| Crystal | Case | Method | Remark | Result |
|---|---|---|---|---|
| bare Ru(0001) surface | reaction HfCp(NMe2)3 → C11H22HfN3* + H* (by C-H scission; HfCp(NMe2)3 = (cyclopentadienyl)tris(dimethylamido)hafnium) at a full inhibitor layer of butylamine (bound by BuNH2 → C4H10N* + ½ H2; 2.5 per nm²), 1.57 nm² surface unit cell | r2SCAN+rVV10 | the inhibitors move aside, over an unknown barrier | Bader charge on the reacting Ru atom in the transition state 0.05 e; Bader charge on the reacting C atom in the transition state 0.26 e; Bader charge on the reacting H atom in the transition state -0.09 e |
| fluorinated anatase TiO2(101), with 10.3 F per nm² | reaction Ti* + 4 F* + 4 Sn(acac)2(g) → Ti vacancy + Ti(acac)4(g) + 4 SnF(acac)(g) at a top Ti atom (originally bonded to 4 O and 2 F), 1.16 nm² cell | RPBE//r2SCAN+rVV10 | r2SCAN+rVV10 missed its lab check on which materials etch | overall reaction energy per removed atom 2.16 eV |